HSE06 gives Fe1 Sb1 Y3 in Pm3̄m a density of states within about 0.2 eV of the Fermi level of 0.843 states/eV per atom, a shear modulus (Hill average) of 26.77 GPa, a Young's modulus (Hill average) of 69.66 GPa, a Poisson's ratio (Hill average) of 0.301, a longitudinal speed of sound in a polycrystal of 4.078 km/s and a transverse speed of sound in a polycrystal of 2.175 km/s.

PBEsol predicts that AlB2-type zirconium diboride in P6/mmm (-0.5% (101̄0) biaxial strain) has a density of states within about 0.2 eV of the Fermi level of 0.102 states/eV per atom, an energy relative to the unstrained cell of 0.991 meV/atom and a mean in-plane stress, positive in tension of -3.185 GPa.

PBEsol gives Cu2 Mg1 Sc1 in Fm3̄m ((111) plane strained biaxially by +2%, remaining dimensions unchanged) a density of states within about 0.2 eV of the Fermi level of 0.707 states/eV per atom, a mean Fermi velocity of 4.817 10⁵ m/s, an energy relative to the unstrained cell of 8.124 meV/atom and a mean in-plane stress, positive in tension of 3.908 GPa.

LDA predicts that HfReS2Te2 in P3m1 has a density of states within about 0.2 eV of the Fermi level of 0.712 states/eV per atom.

PBEsol gives NbAl in P21/m (on the lattice of VAl) a density of states within about 0.2 eV of the Fermi level of 0.592 states/eV per atom, a mean Fermi velocity of 3.994 10⁵ m/s, a Drude plasma energy (mean over directions) of 5.229 eV and a resistivity times mean free path, ρλ (mean over directions) of 9.297 10⁻¹⁶ Ω m².

optB88-vdW gives Cu1 Ga2 Mg6 in P6̄2m a density of states within about 0.2 eV of the Fermi level of 0.392 states/eV per atom.

MVS predicts that In1 S1 Tl1 in Cmcm (-2.4% (001) biaxial strain) has a density of states within about 0.2 eV of the Fermi level of 0.141 states/eV per atom.

r2SCAN+SOC predicts that Ge1 Sn1 in P3̄m1 (at a pressure of 1 GPa) has a density of states within about 0.2 eV of the Fermi level of 0.187 states/eV per atom and a mean Fermi velocity of 4.407 10⁵ m/s.